Calculated properties

[PBEsol] Ni2CoTa (Pmmn): density of states within about 0.2 eV of the Fermi level = 0.557 states/eV per atom, energy relative to the Amm2 structure = 27.44 meV/atom
[r²SCAN+rVV10] L12-ordered Pt3Co (remark: doubtful: the run may have ended in a false, metastable or unconverged electronic or spin state): density of states within about 0.2 eV of the Fermi level = 1.365 states/eV per atom, mean Fermi velocity = 3.034 10⁵ m/s, spin polarisation near the Fermi level = -57.06 %, largest spin moment on one atom = 2.229 μB; vs observed: ordered moment 1.64 μB (Cu3Au type, for Co, atomically ordered)
[HSE06] Cd5TiSc4 (P4/mmm), (110) biaxial strain, ε = -1%: density of states within about 0.2 eV of the Fermi level = 0.525 states/eV per atom, spin polarisation near the Fermi level = -3.51 %, largest spin moment on one atom = 1.164 μB
[rMS-RPBEl] W2TiHfSi4 (Pmmm): density of states within about 0.2 eV of the Fermi level = 0.523 states/eV per atom
[r2SCAN] SnTiBa2S6 (P4mm), (001) biaxial strain, ε = -1.6%: density of states within about 0.2 eV of the Fermi level = 0.179 states/eV per atom, energy relative to the unstrained cell = 4.101 meV/atom, mean in-plane stress, positive in tension = -1.576 GPa
[HISS] Ni7Ge (P-6m2): density of states within about 0.2 eV of the Fermi level = 0.236 states/eV per atom, spin polarisation near the Fermi level = -11.13 %, largest spin moment on one atom = 0.863 μB
[r2SCAN] IrTa2O6 (P-3m1), in the Ru2IrO6 lattice: density of states within about 0.2 eV of the Fermi level = 0.534 states/eV per atom, elastic constant C11 = 401.6 GPa, elastic constant C12 = 442.6 GPa, elastic constant C13 = 389.1 GPa, elastic constant C33 = 519.9 GPa, elastic constant C44 = -332.1 GPa
[PBEsol] Y2Ti6N (P-3m1), external pressure of 3 GPa: density of states within about 0.2 eV of the Fermi level = 1.104 states/eV per atom
[r²SCAN+D3(BJ)-ATM+SOC] TaPt2Se3Te3 (Cm), at 4 GPa: density of states within about 0.2 eV of the Fermi level = 0.488 states/eV per atom
[r2SCAN] Y3Ni2Zn3 (P-62m), on the lattice of Y3Ni2Ag3: density of states within about 0.2 eV of the Fermi level = 0.622 states/eV per atom
[PBEsol] Al3NiCoIrZr3 (P-6), (0001) biaxial strain, ε = +1.2%: density of states within about 0.2 eV of the Fermi level = 0.519 states/eV per atom, mean in-plane stress, positive in tension = 1.701 GPa
[MS2] Ga2Cd3Sr (P6/mmm): density of states within about 0.2 eV of the Fermi level = 0.328 states/eV per atom
[HSE06] PdMnP (P-62m), two-up, one-down spin sequence: density of states within about 0.2 eV of the Fermi level = 0.365 states/eV per atom, spin polarisation near the Fermi level = 10.43 %, largest spin moment on one atom = 3.942 μB
[PBEsol] Fe3C (P6322), (0001) biaxial strain, ε = -1.5%: density of states within about 0.2 eV of the Fermi level = 0.843 states/eV per atom, spin polarisation near the Fermi level = -30.81 %, largest spin moment on one atom = 1.789 μB, magnetocrystalline anisotropy (positive for an easy axis) = 0.045 meV/atom, magnetocrystalline anisotropy per volume (positive for an easy axis) = 0.759 MJ/m³, orbital moment of the most magnetic element = 0.042 μB; vs observed: unstrained Fe3C (cementite, Pnma): magnetic anisotropy constant 0.334 MJ/m³ (magnetocrystalline anisotropy energy)
[HSE06] Pt2ReSSe5 (P3m1): density of states within about 0.2 eV of the Fermi level = 0.124 states/eV per atom, spin polarisation near the Fermi level = -25.54 %, largest spin moment on one atom = 2.311 μB
[PBEsol] RhRb3O4 (I4/mmm): density of states within about 0.2 eV of the Fermi level = 0.546 states/eV per atom, spin polarisation near the Fermi level = 99.04 %, largest spin moment on one atom = 0.719 μB